Simulation summary

| Crystal | Space group | System | Method | Remark | Formation energy [eV/atom] | experiment |
|---|---|---|---|---|---|---|
| NaLiTaVO6 | R3 | - | r2SCAN meta-GGA | doubtful: it includes the strain energy of another functional's geometry | -2.61 | - |
| monoclinic TiSnS2Se2 | P2/m, #10 | - | DFT-LDA | - | -0.79 | - |
| Sn2AsBr | Pmn21 | sheet, 1 layer | DFT (PBE) | doubtful: it includes the strain energy of another functional's geometry | -0.35 | - |
| monoclinic ordered Sn0.375Si0.625 | Cm, #8 | - | DFT (PBEsol) | doubtful: it includes the strain energy of another functional's geometry | 0.19 | - |
| orthorhombic Hf3Nb5C2N6 | Amm2, #38 | - | PET-MAD-S 1.6 (machine-learned potential) | - | -1.35 | - |
| trigonal ordered W0.5Mo0.5N | P3m1, #156 | - | r2SCAN+rVV10 | - | -0.22 | - |
| CdHgSSe | R3m | - | DFT (PBE) | doubtful: it includes the strain energy of another functional's geometry | -0.38 | - |
| AgAuHgSiTe4 | I-4 | - | r2SCAN meta-GGA | - | -0.10 | - |
| Li2AuGa | F-43m | - | PET-MAD-S 1.6 (machine-learned potential) | - | -0.52 | - |
| orthorhombic OsPtO4 | Cmmm, #65 | - | MACE-MPA-0 (machine-learned potential) | - | -0.88 | - |
| FeNiSi4 | R-3m | - | DFT (PBEsol) | doubtful: it includes the strain energy of another functional's geometry | -0.47 | - |
| rhombohedral Sn3PtSe2S6 | R-3m, #166 | - | PET-OMat-S (machine-learned potential) | - | -0.39 | - |
| monoclinic ScInSi2O7 | C2, #5 | - | DFT-LDA | doubtful: it includes the strain energy of another functional's geometry | -3.06 | - |
| trigonal Al5GaP3As3 | P31m, #157 | - | DFT-LDA | doubtful: it includes the strain energy of another functional's geometry | -0.48 | - |
| triclinic Hf3ZrO4S2Te2 | P1, #1 | - | DFT-LDA | - | -2.51 | - |
| monoclinic BiSb3SSe5 | Cm, #8 | - | PBE+D3 | doubtful: it includes the strain energy of another functional's geometry | -0.23 | - |
| KHg2 | Imma | - | SevenNet-0 (machine-learned potential) | - | -0.30 | formation enthalpy = -20 kcal/mol (298 K) |
| monoclinic Ga5AlSbP5 | Cm, #8 | - | DFT (PBE) | - | -0.37 | - |
| monoclinic ordered SnTe1.5Se0.5 | Cm, #8 | - | PBE+D3(BJ) | - | -0.19 | - |
| hexagonal gallium monosulfide | - | 2D sheet, 1-layer-thick film | optB88-vdW | doubtful: it includes the strain energy of another functional's geometry | -0.73 | - |
| rutile-type silicon dioxide | - | - | DFT (PBEsol) | - | -2.81 | formation enthalpy = -874.4 kJ/mol (stishovite, 298 K) |
| monoclinic InGaO3 | - | - | DFT-LDA | doubtful: it includes the strain energy of another functional's geometry | -2.04 | - |
| YScAl4N6 | Pm | - | PET-MAD-S 1.6+D3(BJ) (machine-learned potential) | - | -1.53 | - |
| hexagonal LuPtSn | P-62m, #189 | - | r2SCAN meta-GGA | - | -1.14 | - |
| Janus PtSSe | P3m1 | - | optB88-vdW | doubtful: it relaxed to a cell whose proportions differ from the given one's by over 8% | -0.44 | - |
| orthorhombic RbAlHf2SO5 | Pmmm, #47 | - | DFT-LDA | - | -2.90 | - |
| trigonal CoAgAl | P3m1, #156 | - | DFT (PBEsol) | doubtful: it includes the strain energy of another functional's geometry | 0.08 | - |
| rhombohedral PbAs2Se2Te2 | R-3m, #166 | - | PET-OMAD-S (machine-learned potential) | doubtful: it includes the strain energy of another functional's geometry | -0.16 | - |
| rhombohedral ordered Ga0.5Al1.5O3 | R3, #146 | - | DFT-LDA | doubtful: it includes the strain energy of another functional's geometry | -3.17 | - |
| Ga2Al3P4As | R3m | - | DFT (PBEsol) | - | -0.48 | - |
| VMo4 | Fmmm | - | MACE-MPA-0 (machine-learned potential) | - | -0.06 | - |
| trigonal Na3Sc3Ag6AsP5 | P3, #143 | - | PET-MAD-S 1.6 (machine-learned potential) | - | -0.64 | - |